fluorinated monoclinic HfO2(-111), with 18.3 F per nm², surface Hf atom (bonded to 4 F and 4 O; 2.2 Å below the adsorbate-free surface's top heavy atom; one of 2 alike) beside intact adsorbed pyridine, coverage 0.76 per nm² by r2SCAN on r2SCAN+rVV10 geometries (remark: the surface is metastable, as it has a lower form; a bond of the surface opens) → ground-state QTAIM charge of Hf 2.73 e, Hf Bader charge (core-hole state, incl. hole charge) 2.92 e, highest minus lowest initial-state Hf 4f7/2 core-level shift (CLS) among like atoms 0.07 eV
Mo(110)/m-HfO2(010)/Mo(110) stack with 5.6 extra O atoms per nm², Hf atom (bonded to 6 O at 2.02 to 2.19 Å and 1 Mo at 3.65 Å; 2.0 Å from the defect's centre; 3.1 Å into the monoclinic HfO2(010) from the electrode's outer plane) at an O vacancy (1.9 Å into the monoclinic HfO2(010) from the electrode's outer plane) in a stack by r2SCAN meta-GGA (remark: one small model of the interface) → ground-state QTAIM charge of Hf 2.54 e, number of screening electrons drawn onto the core-hole atom in states within roughly 1 eV of the Fermi energy 0.37
HfZrO4 [Pc], vacancy of Zr next to interstitial H, polar orthorhombic phase, Hf and Zr in alternate (001) planes, charge -3, atom: Hf with 7 O at 1.99 to 2.29 Å, 3.4 Å from the defect by r2SCAN meta-GGA → Hf Bader charge q (ground state) 2.63 e, Δq_Bader(Hf) relative to the pristine bulk -0.03 e
α-cristobalite SiO2(101) with 4.9 single silanols per nm², Hf atom (in Cl3H2HfO3Sn; bonded to 2 O and 3 Cl) of the adsorbed product of the step Sn-O-H* + HfCl4 → Sn-O-HfCl3* + HCl (earlier: SnCl4 binds at O-H and loses Cl as HCl, then H2O replaces the grafted group's Cl with OH, releasing HCl (three times)), coverage 0.61 per nm² by r2SCAN on r2SCAN+rVV10 geometries (remark: the product may have lower forms) → ground-state QTAIM charge of Hf 2.45 e, Hf Bader charge (core-hole state, incl. hole charge) 2.50 e, extra electrons in the adsorbate's Bader volumes with the core hole relative to the ground state (overestimate of charge transfer) 0.11